Calculated properties

formula & system & theory & remark & E$_{b}$(solute–V_Pd), neighbouring pair, positive for attraction [eV] \\
\hline
Nb substituting for Pd in amorphous Pd$_{80}$Si$_{20}$ & sample mean, one value per site & RPBE on r2SCAN geometries & not checked against measurements; a learned potential made the glass; some hops differ from the host atom's; sites were chosen for an easy hop of the host's atom & -0.13 \\